Calculated properties

At the optPBE-vdW level, LiCa₂AgCl₆ in No. 146 (+2% (0001) biaxial strain) shows a hole conductivity effective mass (directional harmonic mean) of 3.278 m_e, an E(ε) − E(0) of 2.215 meV per atom and a mean in-plane stress σ_∥ (positive = tensile) of 0.792 GPa.
According to rVV10, C₂₆H₂₆S₂ in No. 2 (at 2 GPa) (remark: doubtful: the cell isn't fully relaxed) has a hole conductivity effective mass (directional harmonic mean) of 1.393 m_e.
At the mBJ level, ordered Si₀.₅Ge₂.₅N₄ in No. 6 (+1.8% [001]/[010] shear strain) (remark: doubtful) shows a hole conductivity effective mass (directional harmonic mean) of 4.445 m_e.
At the PBEsol level, 3R delafossite YCuO₂ (remark: doubtful) shows a hole conductivity effective mass (directional harmonic mean) of 1.644 m_e.